## interstitial O in amorphous Ga-Zn-O with an Ga/Zn atomic ratio of 2/1, at a site where it rests at charge 0 as a peroxide ion, with O bonded to Ga at 1.85 Å, Ga at 1.97 Å, and O bonded to Zn at 2.03 Å, Ga at 2.13 Å, Fermi level at the conduction band minimum, against ½O2
HSE06 (relaxed in HSE06) results
remark: a learned potential made the glass; not checked against measurements, and a related check on crystals missed; one site in one model
E^f (q = 0): 1.06 eV
E^f (q = -1): 0.27 eV
E^f (q = -2): -1.91 eV

## one Zn atom on a perfect hexagonal SiO2 bilayer sheet without a substrate
RPBE on r2SCAN+rVV10 geometries results
remark: not checked against measurements
energy barrier for passing through the monolayer from the landing site: 1.65 eV

## clean copper (111) versus OH-terminated amorphous SiO2 (4.1 OH/nm²), initial uptake of methoxo(methyl)bis(methylcyclopentadienyl)hafnium after the inhibitor trimethoxy(propyl)silane (100 Pa; a layer with a one-molecule gap in each cell wherever it stays), precursor at 10 Pa
transition-state theory on rev-vdW-DF2//r2SCAN+rVV10 (no better than guessing on published processes) results
remark: this method missed its lab check on sticking probabilities; first steps on ideal surfaces, not a film's selectivity; one patch of a glass that a learned potential made; the limits are for a further step that takes 1 s or no time; the reference surface relaxed to a lower form; the slab has a lower form; this approach missed its lab check on selectivity; uptake on Cu(111) may be too high
lower bound on log10(r_uptake on Cu(111) / r_uptake on SiO2) at 150 °C: -11.7
lower bound on log10(r_uptake on Cu(111) / r_uptake on SiO2) at 250 °C: -10.0
lower bound on log10(r_uptake on Cu(111) / r_uptake on SiO2) at 350 °C: -8.3
upper limit of log10 of the uptake rate on Cu(111) over that on SiO2 at 150 °C: -3.4
upper limit of log10 of the uptake rate on Cu(111) over that on SiO2 at 250 °C: -3.3
upper limit of log10 of the uptake rate on Cu(111) over that on SiO2 at 350 °C: -2.7

## Ir(cyclo[CCHCHCHCH])(cod) adsorbed on Ir(211), cod: 1,5-cyclooctadiene
rev-vdW-DF2 results
remark: some starts fell apart, so it may be short-lived
total net Bader charge summed over the adsorbate atoms: -0.17 e
adsorption-induced work function change at a coverage of one adsorbate per 1.82 nm²: -0.91 eV
ω_max of the adsorbate (harmonic): 3105 cm^-1